Computed values

r2SCAN shifted to the HSE06 gap predicts that Sm₂Ti₂O₅S₂ (space group I4/mmm) has an ordinary refractive index at 589 nm of 2.50 and a refractive index along the c axis at 589 nm of 2.54.